Simulation summary

When the complex formed by chlorine incorporated on the carbon sublattice and titanium incorporated on the silicon sublattice in 4H-SiC (4H polytype, charge 0, spin 1/2, on the quasi-cubic site of C and the quasi-cubic site of Si, about Cs symmetry, nucleus: Si with 4 C at 1.84 to 1.94 Å, 2.7 Å from the atom with the most spin, mean of 2 alike) is calculated with HSE (remark: the ground state is unsure; the isotropic part lacks core polarization), the ²⁹Si principal hyperfine coupling constant (smallest in magnitude) is -23.4 MHz, the ²⁹Si A-tensor principal component of second-largest magnitude is -24.5 MHz and the largest-magnitude principal component of A(²⁹Si) is -26.9 MHz. When Si on As's site next to a vacancy of Ga in zinc-blende GaAs (space group F-43m) (charge -1, spin 1/2, about Cs symmetry, nucleus: Si with 3 Ga at 2.40 Å, part of the defect, 4.15 Å from the atom with the most spin) is calculated with HSE (remark: this charge is never the stable one; the isotropic part lacks core polarization), the ²⁹Si principal hyperfine coupling constant (smallest in magnitude) is -0.01 MHz, the ²⁹Si A-tensor principal component of second-largest magnitude is -1.60 MHz and the largest-magnitude principal component of A(²⁹Si) is -3.07 MHz.